Within r2SCAN meta-GGA, a Ba–Cu defect pair (Ba_Hf–Cu_i) in monoclinic hafnium(IV) oxide (charge -1, atom: O with 2 Hf at 1.99 to 2.11 Å, 1 Cu at 2.04 Å and 1 Ba at 2.46 Å, 2.0 Å from the defect) is found to have a Bader charge of O (ground state) of -1.27 e and a change in the Bader charge of O (from the perfect crystal) of 0.03 e.